## single W adatom on 3% biaxially tensile-strained Cu(100)
RPBE results
remark: not checked against measurements; the adatom is metastable, as it's lower once it enters or rearranges the surface; functionals disagree on its spin
lowest hopping diffusion barrier: 0.702 eV
exchange diffusion barrier with a surface atom: 0.195 eV

## reaction 6 RhSi(s) + Si2H6(g) → 2 Rh3Si4(s) + 3 H2(g)
r2SCAN+rVV10//rev-vdW-DF2 results
remark: not checked against measurements
electronic energy of reaction: -0.64 eV
Gibbs free energy change at 200 °C for gaseous reactants and products each at 1 bar: -1.62 eV
Gibbs free energy change at 300 °C for gaseous reactants and products each at 1 bar: -1.81 eV
Gibbs free energy change at 400 °C for gaseous reactants and products each at 1 bar: -1.99 eV

## rhodium cluster (n = 2) on a bare GaN(10-10) substrate, most stable horizontal arrangement
r2SCAN+rVV10 results
d_min(Rh-Rh) in the cluster: 2.46 Å
shortest interatomic distance to N in the surface: 1.99 Å
Bader charge transfer from the cluster to the support (positive when the cluster loses electrons): 0.07 e
ms of the cluster (Hirshfeld, net): 0.0 μB
binding energy of the cluster to the surface, relative to the free cluster in the same frozen geometry (positive if bound): 5.45 eV

## Ru_6 on clean rutile TiO₂(110), not reacted with the substrate
DFT (PBEsol) results
remark: the same calculation in r2SCAN+rVV10 missed its lab check; depends on the slab's thickness; the flat form isn't level
energy of the heaped or upright form less the flat-lying form: -2.46 eV

## the aqueous cleavage of the Si-Ge bond of SiH2(GeH3)-GeH3 (a cluster model of SiGe) by H2F3⁻, 3 further explicit waters, etchant at 1 mol/L, associative path
r2SCAN-D4/SMD//B3LYP-D4 results
remark: this method missed its lab check; no saddle was found, so a constrained structure stands in for it
ΔG_TS2 relative to the free reactants (Si-Ge breaking, T = 25 °C): 87.9 kJ mol⁻¹

## second transition state in the aqueous cleavage of the Si-O bond of Si(OSiH3)2F-OSiH3 (a cluster model of SiO2) by HO2⁻ (keeping its O-O bond), 3 further explicit waters, etchant at 1 mol/L, associative path; at this point: Si-O breaks and H transfer
ωB97M-V/SMD//B3LYP-D4 results
Wiberg bond order (WBO) of the silicon–oxygen bond to the leaving group: 0.13
charge of the central Si in Knizia's intrinsic atomic orbital scheme: 1.95 e
leaving O atom charge (IAO): -1.01 e

## am-InGaZnO₄, mean spectrum of 8 random O atoms, pristine, quenched model 3, 1 eV broadening, energies calibrated against the measured ZnO peak
LAK with a full core hole on r2SCAN geometries results
remark: not checked against measurements; a learned potential made the glass
oxygen K-edge photoabsorption cross section at peak 1 of 2: 0.97 Mb
O K-edge XANES peak height (absolute cross section, 2nd of 2 peaks): 0.75 Mb

## a-Ga-Zn-O (cation ratio Ga:Zn = 1:1), Ga atom (bonded to 4 O; 2.09 Å from the defect) at an O vacancy holding one H (charge +1; as H on metal; the missing O was bonded to 2 Ga and 1 Zn; nearest metals Zn at 1.9 Å, Ga at 2.1 Å, Ga at 2.2 Å, Ga at 3.2 Å and Zn at 3.2 Å)
LAK on r2SCAN geometries results
remark: such values missed their lab check; a learned potential made the glass
C_Q(⁷¹Ga): 24.4 MHz